Simulation summary

crystal & space group & system & functional & remark & isotropic HFCC for lanthanum-139 [MHz] & anisotropic ¹³⁹La hyperfine coupling constant b (A∥ = a + 2b) [MHz] \\
\hline
hexagonal La2O3 & P-3m1 & N on O's site next to interstitial H, charge +1, spin 1/2, on the O site with 6 La at a mean 2.73 Å, about C1 symmetry, nucleus: La with 6 O at 2.27 to 2.69 Å, 1 H at 2.52 Å and 1 N at 2.92 Å, 2.92 Å from the atom with the most spin & DD-PBE0 on HSE06 geometries & this charge is never the stable one; the isotropic part lacks core polarization & 5.95 & 17.1 \\